PBE+D3(BJ) predicts that VW2NbS8 in Pmm2 has a net spin moment of 0.1 μ_B/atom.
In experiments on FeMn2O4 (spinel), the saturation moment per atom is 0.221 μB. r2SCAN gives FeMn2O4 in Imm2 a net spin moment of 0.1 μ_B/atom.
PBEsol gives Ca3Ru2O7 (bilayer calcium ruthenate) in I4/mmm (remark: doubtful) a net spin moment of 0.3 μ_B/atom.
r2SCAN gives HgMn in Pm-3m a net spin moment of 0.0 μ_B/atom.
PBE+U gives Fe4Li3O8Sn in P-1 a net spin moment of 0.1 μ_B/atom.
PBE predicts that MgCd2CuO4 in P3m1 has a net spin moment of 0.1 μ_B/atom.
As measured, SrRuO3 (orthorhombic) has a saturation moment per atom of 0.28 μB (low temperature). revPBE gives cubic SrRuO3 in Pm-3m a net spin moment of 0.3 μ_B/atom.
PBEsol predicts that O8TaTiV2 in Cm has a net spin moment of 0.2 μ_B/atom.
PBEsol predicts that Ba2O6RuTi in P4/mmm (-1.5% biaxial strain in the (001) plane, other dimensions held) (remark: doubtful) has a net spin moment of 0.0 μ_B/atom.
r2SCAN gives K3O6RbV2 in P63/mcm a net spin moment of 0.2 μ_B/atom.
PBE gives barium monoferrite (BaFe2S4) (+1% uniaxial strain along [100]) a net spin moment of 0.0 μ_B/atom.
As measured, BiFeO3 (perovskite) has a saturation moment per atom of 0.01 μB (in a saturating field, 5 K, weak ferromagnetism of canted antiferromagnet, epitaxial film, SQUID magnetometry). r2SCAN gives α-bismuth ferrite (+1.5% biaxial strain in the (0001) plane) a net spin moment of 0.0 μ_B/atom.
PBE gives Co3Fe2Pt3 in P4mm a net spin moment of 1.5 μ_B/atom.
SCAN predicts that NaCl-type neodymium monosulfide (+2.4% uniaxial strain along [001], other dimensions held) has a net spin moment of 1.8 μ_B/atom.
PBE predicts that AlCoCu in F-43m (+0.5% biaxial strain in the (111) plane) has a net spin moment of 0.2 μ_B/atom.
PBEsol predicts that Co3Rh3Ru2 in P3m1 (+1% biaxial strain in the (0001) plane) has a net spin moment of 0.8 μ_B/atom.